Computed values

compound & system & method & remark & ²H NMR quadrupolar coupling parameter C_Q [MHz] & asymmetry parameter η of the electric field gradient tensor \\
\hline
amorphous oxide with a metal composition of In:Ga:Zn = 1:3:2 & H atom (neighbours Ga at 1.53 Å (which has 3 O); nearest O at 2.35 and 2.58 Å) at an O vacancy holding one H (charge -1; as H on metal; the missing O was bonded to 2 Ga and 1 Zn; nearest metals Ga at 1.6 Å, Zn at 1.7 Å, Ga at 1.9 Å, Ga at 2.9 Å and Zn at 3.4 Å) & LAK on r2SCAN geometries & such values missed their lab check, which had only other elements; a learned potential made the glass; it may ionize in a larger cell; metals trap two of the electrons, and in HSE06 such forms are almost never as stable as charge +1 & 0.084 & 0.08 \\
amorphous oxide of Ga and Zn in the atomic ratio 1:5 & H atom (of a hydroxyl; nearest O at 1.008 and 1.65 Å; its O has Zn at 1.98 Å (which has 4 O), Zn at 2.02 Å (4 O), Zn at 2.03 Å (4 O)) at interstitial H (charge +1; as a hydroxyl; nearest metals Zn at 2.4 Å, Zn at 2.5 Å, Zn at 2.5 Å, Zn at 2.6 Å and Zn at 2.6 Å) & LAK on r2SCAN geometries & such values missed their lab check, which had only other elements; a learned potential made the glass & 0.172 & 0.03 \\
amorphous oxide with a metal composition of In:Ga:Zn = 1:1:2 & H atom (of a hydroxyl; nearest O at 0.968 and 2.42 Å; its O has Zn at 1.98 Å (which has 4 O), In at 2.24 Å (6 O), In at 2.39 Å (6 O)) at interstitial H (charge -1; as a hydroxyl; nearest metals Zn at 2.4 Å, In at 2.6 Å, In at 2.7 Å, Ga at 2.9 Å and Zn at 2.9 Å) & LAK on r2SCAN geometries & such values missed their lab check, which had only other elements; a learned potential made the glass; it may ionize in a larger cell; metals trap two of the electrons, and in HSE06 such forms are almost never as stable as charge +1; includes a lasting rearrangement of the glass & 0.296 & 0.02 \\
amorphous oxide with a metal composition of In:Ga:Zn = 1:2:1 & H atom (neighbours Ga at 1.59 Å (which has 3 O), In at 1.95 Å (5 O); nearest O at 2.66 and 2.66 Å) at an O vacancy holding one H (charge -1; as H on metal; the missing O was bonded to 1 In and 2 Ga; nearest metals Ga at 1.9 Å, In at 2.0 Å, Ga at 2.5 Å, Zn at 2.7 Å and In at 3.1 Å) & HSE06 on r2SCAN geometries & such values missed their lab check, which had only other elements; a learned potential made the glass; metals trap two of the electrons, and in HSE06 such forms are almost never as stable as charge +1; includes a lasting rearrangement of the glass & 0.089 & 0.18 \\
amorphous oxide with a metal composition of In:Ga:Zn = 1:3:6 & H atom (neighbours Zn at 1.66 Å (which has 3 O), Zn at 1.67 Å (3 O); nearest O at 2.82 and 2.94 Å) at an O vacancy holding two H (charge 0; as two H on metals; the missing O was bonded to 4 Zn; nearest metals Zn at 1.8 Å, Zn at 2.1 Å, Zn at 2.4 Å, Zn at 2.8 Å and Ga at 3.4 Å) & LAK on r2SCAN geometries & such values missed their lab check, which had only other elements; a learned potential made the glass & 0.065 & 0.44 \\
reduced-density amorphous InGaZnO$_4$ (ρ = 5.24 g cm⁻³) & H atom (neighbours Zn at 1.65 Å (which has 3 O), In at 2.08 Å (4 O); nearest O at 2.65 and 2.88 Å) at an O vacancy holding one H (charge -1; as H on metal; the missing O was bonded to 2 In and 1 Zn; nearest metals In at 1.5 Å, In at 1.8 Å, Zn at 2.1 Å, Ga at 3.3 Å and Zn at 3.5 Å) & HSE06 on r2SCAN geometries & such values missed their lab check, which had only other elements; a learned potential made the glass; it may ionize in a larger cell; metals trap two of the electrons, and in HSE06 such forms are almost never as stable as charge +1 & 0.050 & 0.33 \\
Ga$_2$O$_3$ with an amorphous structure & H atom (of a hydroxyl; nearest O at 1.021 and 1.52 Å; its O has Ga at 1.85 Å (which has 4 O), Ga at 1.93 Å (5 O)) at interstitial H (charge +1; as a hydroxyl; nearest metals Ga at 2.3 Å, Ga at 2.3 Å, Ga at 2.5 Å, Ga at 2.5 Å and Ga at 3.1 Å) & HSE06 on r2SCAN geometries & such values missed their lab check, which had only other elements; a learned potential made the glass & 0.142 & 0.11 \\
amorphous oxide of In and Ga in the atomic ratio 1:2 & H atom (neighbours Ga at 1.62 Å (which has 5 O), In at 2.07 Å (5 O); nearest O at 2.32 and 2.38 Å) at interstitial H (charge -1; as H on metal; nearest metals Ga at 1.6 Å, In at 2.1 Å, Ga at 2.8 Å, Ga at 2.8 Å and Ga at 2.8 Å) & HSE06 on r2SCAN geometries & such values missed their lab check, which had only other elements; a learned potential made the glass; usually not the lowest form at this charge & 0.053 & 0.49 \\
amorphous In-Ga-Zn oxide (In:Ga:Zn = 5:1:6) & H atom (of a hydroxyl; nearest O at 1.020 and 1.52 Å; its O has Zn at 2.05 Å (which has 4 O), In at 2.18 Å (6 O), In at 2.22 Å (5 O)) at interstitial H (charge +1; as a hydroxyl; nearest metals Zn at 2.2 Å, In at 2.5 Å, Zn at 2.5 Å, In at 2.5 Å and In at 2.6 Å) & HSE06 on r2SCAN geometries & such values missed their lab check, which had only other elements; a learned potential made the glass & 0.143 & 0.07 \\
amorphous oxide of In and Zn in the atomic ratio 1:5 & H atom (of a hydroxyl; nearest O at 0.968 and 1.93 Å; its O has Zn at 1.98 Å (which has 4 O), Zn at 2.01 Å (5 O), Zn at 2.14 Å (5 O)) at interstitial H (charge -1; as a hydroxyl; nearest metals Zn at 2.2 Å, Zn at 2.3 Å, Zn at 2.4 Å, Zn at 2.4 Å and Zn at 2.5 Å) & HSE06 on r2SCAN geometries & such values missed their lab check, which had only other elements; a learned potential made the glass; metals trap two of the electrons, and in HSE06 such forms are almost never as stable as charge +1; includes a lasting rearrangement of the glass & 0.282 & 0.02 \\
In$_2$O$_3$ with an amorphous structure & H atom (of a hydroxyl; nearest O at 0.973 and 2.64 Å; its O has In at 2.20 Å (which has 6 O), In at 2.26 Å (3 O), In at 2.44 Å (6 O)) at interstitial H (charge -1; as a hydroxyl; nearest metals In at 2.6 Å, In at 2.7 Å, In at 2.8 Å, In at 3.5 Å and In at 3.6 Å) & HSE06 on r2SCAN geometries & such values missed their lab check, which had only other elements; a learned potential made the glass; the structure isn't a minimum in HSE06; it may ionize in a larger cell; metals trap two of the electrons, and in HSE06 such forms are almost never as stable as charge +1; includes a lasting rearrangement of the glass & 0.285 & 0.03 \\
amorphous oxide with a metal composition of In:Ga:Zn = 4:1:1 & H atom (of a hydroxyl; nearest O at 0.985 and 1.81 Å; its O has In at 2.14 Å (which has 6 O), In at 2.21 Å (5 O)) at interstitial H (charge -1; as a hydroxyl; nearest metals In at 2.6 Å, In at 2.7 Å, In at 2.7 Å, In at 3.0 Å and In at 3.1 Å) & r²SCAN & such values missed their lab check, which had only other elements; a learned potential made the glass; it may ionize in a larger cell; metals trap two of the electrons, and in HSE06 such forms are almost never as stable as charge +1 & 0.236 & 0.03 \\
amorphous oxide with a metal composition of In:Ga:Zn = 3:1:1 & H atom (of a hydroxyl; nearest O at 1.013 and 1.58 Å; its O has Zn at 2.01 Å (which has 4 O), In at 2.12 Å (4 O), Zn at 2.18 Å (5 O)) at interstitial H (charge -1; as a hydroxyl; nearest metals In at 2.3 Å, Zn at 2.3 Å, Zn at 2.6 Å, In at 2.7 Å and In at 2.8 Å) & LAK on r2SCAN geometries & such values missed their lab check, which had only other elements; a learned potential made the glass; it may ionize in a larger cell; metals trap two of the electrons, and in HSE06 such forms are almost never as stable as charge +1 & 0.161 & 0.09 \\
amorphous oxide with a metal composition of In:Ga:Zn = 10:1:1 & H atom (neighbours In at 1.95 Å (which has 4 O), In at 2.02 Å (4 O); nearest O at 2.72 and 2.80 Å) at an O vacancy holding one H (charge +1; as H on metal; the missing O was bonded to 4 In; nearest metals In at 2.1 Å, In at 2.1 Å, In at 2.5 Å, In at 2.9 Å and Zn at 3.7 Å) & LAK on r2SCAN geometries & such values missed their lab check, which had only other elements; a learned potential made the glass & 0.042 & 0.52 \\
amorphous In-Ga-Zn oxide (In:Ga:Zn = 2:1:3) & H atom (of a hydroxyl; nearest O at 0.970 and 2.23 Å; its O has Zn at 1.95 Å (which has 4 O), Zn at 2.03 Å (5 O), In at 2.40 Å (5 O)) at interstitial H (charge -1; as a hydroxyl; nearest metals Zn at 2.5 Å, Zn at 2.5 Å, In at 2.7 Å, Ga at 2.7 Å and Zn at 3.2 Å) & r²SCAN & such values missed their lab check, which had only other elements; a learned potential made the glass; it may ionize in a larger cell; metals trap two of the electrons, and in HSE06 such forms are almost never as stable as charge +1 & 0.286 & 0.05 \\
amorphous oxide of Ga and Zn in the atomic ratio 2:1 & H atom (of a hydroxyl; nearest O at 0.968 and 1.91 Å; its O has Ga at 1.89 Å (which has 5 O), Zn at 1.95 Å (4 O)) at interstitial H (charge +1; as a hydroxyl; nearest metals Zn at 2.4 Å, Ga at 2.4 Å, Ga at 2.6 Å, Zn at 2.6 Å and Ga at 2.8 Å) & LAK on r2SCAN geometries & such values missed their lab check, which had only other elements; a learned potential made the glass; includes a lasting rearrangement of the glass & 0.281 & 0.05 \\
amorphous oxide of Ga and Zn in the atomic ratio 1:1 & H atom (of a hydroxyl; nearest O at 0.974 and 2.02 Å; its O has Ga at 1.92 Å (which has 4 O), Ga at 1.95 Å (4 O)) at an O vacancy holding two H (charge +2; as one H on metal and a hydroxyl; the missing O was bonded to 2 Ga and 1 Zn; nearest metals Ga at 1.9 Å, Ga at 1.9 Å, Ga at 3.5 Å, Zn at 3.8 Å and Ga at 3.8 Å) & LAK on r2SCAN geometries & such values missed their lab check, which had only other elements; a learned potential made the glass; includes a lasting rearrangement of the glass & 0.265 & 0.10 \\
amorphous In-Zn oxide (In:Zn = 1:2) & H atom (neighbours Zn at 1.74 Å (which has 3 O), In at 1.95 Å (4 O); nearest O at 2.56 and 2.77 Å) at an O vacancy holding one H (charge +1; as H on metal; the missing O was bonded to 2 In and 2 Zn; nearest metals Zn at 1.9 Å, In at 2.1 Å, In at 2.2 Å, Zn at 2.7 Å and Zn at 3.4 Å) & r²SCAN & such values missed their lab check, which had only other elements; a learned potential made the glass; includes a lasting rearrangement of the glass & 0.044 & 0.56 \\
amorphous In-Ga oxide (In:Ga = 2:1) & H atom (neighbours Ga at 1.57 Å (which has 3 O), In at 2.28 Å (5 O); nearest O at 2.60 and 2.72 Å) at an O vacancy holding one H (charge -1; as H on metal; the missing O was bonded to 2 In and 2 Ga; nearest metals In at 1.9 Å, Ga at 1.9 Å, Ga at 2.1 Å, In at 2.6 Å and Ga at 3.5 Å) & r²SCAN & such values missed their lab check, which had only other elements; a learned potential made the glass; metals trap two of the electrons, and in HSE06 such forms are almost never as stable as charge +1 & 0.080 & 0.12 \\
amorphous oxide of In and Zn in the atomic ratio 1:3 & H atom (neighbours Zn at 1.74 Å (which has 3 O), Zn at 1.80 Å (4 O); nearest O at 2.66 and 2.77 Å) at an O vacancy holding one H (charge -1; as H on metal; the missing O was bonded to 1 In and 3 Zn; nearest metals Zn at 1.9 Å, Zn at 2.1 Å, Zn at 2.1 Å, In at 2.2 Å and Zn at 3.1 Å) & r²SCAN & such values missed their lab check, which had only other elements; a learned potential made the glass; it may ionize in a larger cell; metals trap two of the electrons, and in HSE06 such forms are almost never as stable as charge +1 & 0.061 & 0.04 \\
amorphous oxide with a metal composition of In:Ga:Zn = 3:2:1 & H atom (of a hydroxyl; nearest O at 0.972 and 2.03 Å; its O has In at 2.23 Å (which has 6 O), In at 2.27 Å (6 O), In at 2.27 Å (6 O)) at interstitial H (charge -1; as a hydroxyl; nearest metals In at 2.6 Å, In at 2.6 Å, Ga at 2.7 Å, In at 2.7 Å and Ga at 3.0 Å) & HSE06 on r2SCAN geometries & such values missed their lab check, which had only other elements; a learned potential made the glass; it may ionize in a larger cell; metals trap two of the electrons, and in HSE06 such forms are almost never as stable as charge +1 & 0.277 & 0.04 \\
amorphous In-Zn oxide (In:Zn = 5:1) & H atom (neighbours In at 1.87 Å (which has 4 O), In at 2.04 Å (5 O); nearest O at 2.41 and 2.62 Å) at interstitial H (charge -1; as H on metal; nearest metals In at 1.9 Å, In at 2.0 Å, In at 2.8 Å, Zn at 3.0 Å and In at 3.2 Å) & r²SCAN & such values missed their lab check, which had only other elements; a learned potential made the glass; usually not the lowest form at this charge; includes a lasting rearrangement of the glass & 0.056 & 0.09 \\